Crystal, Space group, Case, Functional, Remark, Ballistic conductance per unit width G/W [G₀/nm], G_ballistic/A [×10¹⁵ S/m²], (G_bal/A)/(G_bal/A)_bulk, (σ/τ)/(σ/τ)_bulk at equal constant τ, Ballistic conductance normalised by that of the bare film for the same transport direction
cubic Ir (iridium), Fm3̄m, "self-supporting film (orientation (100), thickness 0.77 nm), thickness: 4 atomic layers, top-side adsorbate: ordered F at 6.7 atoms/nm², temperature: 300 K, transport direction: [001]", r²SCAN, not checked against measurements, 15.3, 1.54, 0.763, 0.426, 0.690